Simulation summary

Formula  Space group  System  Functional  100 × F_cubic/F_harmonic at classical thermal displacements  Four-phonon percentage of the total scattering rate of heat-carrying phonons  Percentage of lattice thermal conductivity from wave-like tunnelling
Rb₂TcF₆  P3̄m1  at 300 K  DFT (r2SCAN)  21  33  16
YCrS₃  Pnma  at 600 K  DFT (r2SCAN)  23  24  25
Na₄HgP₂  R3̄m  at 300 K  r2SCAN+rVV10  25  10  7
Mg₇SiN₆  Ibam  at 600 K  DFT (r2SCAN)  21  14  27
CaTiN₂  Pmmn  at 600 K  DFT (r2SCAN)  19  18  14
copper selenate  P2₁/m  at 300 K  DFT (r2SCAN)  16  14  7
AgCu(SeO4)2  P-1  at 300 K  DFT (r2SCAN)  17  18  12
Th3N4  R-3m  at 300 K  DFT (r2SCAN)  12  10  6
AlTi₄N₃  P6₃/mmc  at 600 K  DFT (r2SCAN)  18  10  3
In₄SnSe₈  R3m  at 300 K  r2SCAN+rVV10  20  9  10
La₂AlCrO₆  C2/m  at 600 K  r2SCAN+U  18  18  26
Mg₂MnF₆  P3̄1m  at 600 K  r2SCAN+U  27  13  16
Ca₃CuRhO₆  C2/c  at 300 K  DFT (r2SCAN)  16  7  14
TaRu₃  P6̄m2  at 300 K  DFT (r2SCAN)  15  6  1
SrTiTeO₆  P3̄1c  at 600 K  DFT (r2SCAN)  19  9  15
strontium lutetium oxide  Fd3̄m  at 300 K  DFT (r2SCAN)  16  3  4